DFT results

| compound | space group | functional | remark | result | expt. |
|---|---|---|---|---|---|
| ordered Cs0.5Rb0.5HS | Pm | PBEsol | without LO-TO splitting | maximum zone-center phonon frequency (no LO-TO splitting) 2568 cm⁻¹ | - |
| Na3AuSe2 | R-3c | PBEsol | - | calculated minimum direct band gap 2.495 eV | - |
| Sr2LaNbO6 | R-3 | r²SCAN | - | static relative permittivity 61.4 | Sr(La0.5Nb0.5)O3 (alloy): static permittivity = 37 (ceramic, microwave frequency) |
| BaCdF4 | Cmc2_1 | PBEsol | - | V/N 17.0 Å^3/atom | - |